## Cd2MgS6Zn3 (#157), (10-10) surface, t_film = 17.6 Å
HSE results
surface formation energy: 0.34 J m-2

## LuO2Rb (#194)
BEEF-vdW results
remark: doubtful: it includes the strain energy of another functional's geometry
E_f: -2.74 eV atom⁻¹

## In2IrSr2 (#12)
HSE12s results
calculated Eg: 0.00 eV

## PdRb2SSe (#44), (100) surface, t_film = 5.6 Å
r²SCAN results
calculated Eg: 0.00 eV

## CoIn (#191), (10-10) surface, t_film = 10.4 Å
HSE results
remark: doubtful
spin polarisation near the Fermi level: -11.88 %

## Al3InN3P (#6), Sb dopant on a P site, on 1 of 4 sublattice sites
AM05 results
calculated widest gap in the density of states around EF: 0.663 eV

## HfPd4Zn5 (#123), (101) surface, t_film = 12.1 Å
HSE results
density of states within about 0.2 eV of the Fermi energy: 0.313 states/eV per atom

## Al2CoIr (#123)
BEEF-vdW results
volume: 12.9 Å³/atom

## yttrium scandate (#148), neutral interstitial Sc, relative to the pure elements, supercell of 40 atoms
SevenNet-0 (machine-learned potential) results
ΔEf: 2.48 eV

## ordered Ge1.5Si1.5C (#25), neutral Si vacancy (site 1 of 3), simulation box of 32 atoms
BLYP results
density of states within about 0.4 eV of the Fermi energy: 0.121 states/eV per atom

## wurtzite gallium arsenide (#186), Pt dopant on a Ga site, doped with 6.25% platinum
HSE results
calculated widest gap in the density of states around EF: 0.442 eV
calculated energy gap between occupied and unoccupied states: 0.000 eV
lab value: undoped GaAs (F-43m): band gap 1.43 eV (bulk)

## ordered Sn0.2Ge0.8S0.6Te0.4 (#160)
GGA-PBEsol results
remark: doubtful: the gap is so narrow that the bands may be inverted
CBM effective mass: 0.13 m₀

## CsPdBr3 (C2/c), (110) surface, 19.0 Å film
HSE results
ionization potential (IP): 6.12 eV

## MgCr5Te8 (F-43m)
GGA-PBEsol results
density of states within about 0.4 eV of the Fermi energy: 0.278 states/eV per atom
spin polarisation near the Fermi level: 89.15 %
highest spin magnetic moment among all atomic sites: 3.553 Bohr magnetons

## Zr2Rh3Ni3 (Pmmm)
GGA-PBEsol results
lattice parameter a: 3.833 angstrom
unit cell dimension b: 3.841 angstrom
c-axis lattice parameter: 7.516 angstrom
crystal density: 10.01 g cm⁻³
average nearest-neighbour interatomic distance: 2.674 angstrom
average distance from Rh to its 12 nearest neighbors: 2.699 angstrom

## AgCu2InSe4Ti (#111)
MACE-MPA-0 (machine-learned potential) results
remark: doubtful: the cell and its end members may not have kept one structure
enthalpy of mixing ΔH_mix from the P-43m end members Ag3InTiSe4 and Cu3InTiSe4: -19.81 meV atom⁻¹